DFT results

HSE06 hybrid DFT predicts that H at an interstitial site in amorphous In-Ga-Zn oxide (In:Ga:Zn = 2:1:3 at. ratio) (remark: a learned potential made the glass; not checked against measurements; some of its traps are shallow in r2SCAN, and may ionise in a larger cell) has a SD over sites of E(OH beside 2 trapped e⁻) − E(hydride) at q = -1 of 0.46 eV.
LAK on r²SCAN geometries gives an In atom (bonded to 6 O; 3.62 Å from the defect) at interstitial H (charge -1; as a hydroxyl; nearest metals In at 2.6 Å, Ga at 2.7 Å, In at 2.7 Å, In at 3.1 Å and Zn at 3.2 Å) in amorphous In-Ga-Zn-O (In:Ga:Zn = 10:1:1) (remark: such values missed their lab check, which had only other elements; a learned potential made the glass; metals trap two of the electrons, and in HSE06 such forms are almost never as stable as charge +1; includes a lasting rearrangement of the glass) a quadrupole coupling constant C_Q of ¹¹⁵In of -98 MHz.
LAK on r²SCAN geometries predicts that a Ga atom (bonded to 5 O at 1.90 to 1.99 Å) in a-InGaZnO4 obtained at a quenching rate of 3 K ps⁻¹ (defect-free, quenched sample 8) (remark: such values missed their lab check; a learned potential made the glass) has a NQCC C_Q for Ga-71 of -12.1 MHz.
scalar-relativistic r²SCAN predicts that the Co–Tl pair (neutral atoms, isolated) (lowest electronic state found, classical scattering by the repulsive part of the potential, by centre-of-mass energy) (remark: not checked against measurements) has a σMT(E = 100 eV) of 4.70 Å², a σMT(E = 300 eV) of 2.97 Å², a σMT(E = 1000 eV) of 1.66 Å² and a σMT(E = 3000 eV) of 0.922 Å².
r2SCAN meta-GGA predicts that cubic Li2CuSn (F-43m, #216) (r2SCAN structure) has a G/A (ballistic) across (001) of 0.667 ×10¹⁵ S/m², a G/A (ballistic) across (110) of 0.667 ×10¹⁵ S/m² and a G/A (ballistic) across (111) of 0.685 ×10¹⁵ S/m².
r²SCAN-D4//ωB97X-D3(BJ) predicts that the gas-phase dissociative electron attachment e⁻ + Ir(NMe2) → Ir⁻ + NMe2 (remark: not checked against measurements) has a minimum energy thermochemically required for the reaction at 0 K of 1.34 eV.
PBEsol ΔSCF on r²SCAN+rVV10 geometries gives a Si atom (in CH3Cl2Si; bonded to C and 2 Cl, and to O of the surface) of reacted SiMeCl3 (split into CH3Cl2Si (on Ir and O) and Cl (on Ir)) on O-covered Ir(111) (0.25 ML, fcc sites, 2×2) (coverage 0.98 per nm²) (remark: not checked against measurements; other products may be lower) a core-level Si 2p3/2 binding-energy shift (relative to Si bonded to C and 3 Cl in gaseous SiMeCl3, after adding the adsorbate-free surface's work function) of -1.97 eV.
BEEF-vdW + harmonic transition-state theory on rescaled rev-vdW-DF2 geometries and vibrations gives O diffusion into the Al/Sc-terminated Al3Sc(111) surface (the most weakly bound atom of an adsorbed layer of 10.3 O atoms/nm² (9 per cell), with the others left on the surface, from its most stable site on the surface to that up to 2.15 Å deep) (remark: not checked against measurements; the layer reconstructs the surface, and other reconstructions may be lower) a log₁₀(k/s⁻¹) at 200 °C of -2.6, a log₁₀(k/s⁻¹) at 300 °C of 0.1 and a log₁₀(k/s⁻¹) at 400 °C of 2.0.
a collision-limit estimate on r²SCAN-D4//PBE0-D3(BJ) predicts that the gas-phase reaction SbMe2(tBu) → SbMe2 + tBu (remark: not checked against measurements) has a log10 of an upper bound on the high-pressure rate constant in s⁻¹ at 200 °C of -0.3, a log10 of an upper bound on the high-pressure rate constant in s⁻¹ at 300 °C of 3.2 and a log10 of an upper bound on the high-pressure rate constant in s⁻¹ at 400 °C of 5.7.
r2SCAN meta-GGA gives 3C-SiC:Ga (F-43m, [Ga] = 1.5×10²¹ cm⁻³, 3.12% of Si sites) (periodic array of neutral dopants, at the undoped r2SCAN lattice) (remark: not checked against measurements) a direction-averaged linear strain of the lattice at zero stress of 0.214 %, a linear lattice strain per unit dopant concentration of 1.42 Å^3 and a calculated change in Eg due only to the lattice strain from the dopants of 0.004 eV.
HISS predicts that a near-interfacial V_O center in the SiO2 (amorphous)/β-Ga2O3(-201) stack (1.4 Å into the amorphous SiO2 from interface 1, at a site bonded to 2 Si) (remark: one site in one model; shallow levels aren't counted) has a stable charge with the Fermi level at the VBM of β-Ga2O3 of 2 e and a stable charge with the Fermi level at the CBM of β-Ga2O3 of 0.00 e.
CCSD(T)//ωB97X-D3(BJ) predicts that the gas-phase DEA reaction SiHFClBr + e⁻ → SiHClBr + F⁻ (remark: not checked against measurements) has a minimum energy thermochemically required for the reaction at 0 K of 3.28 eV.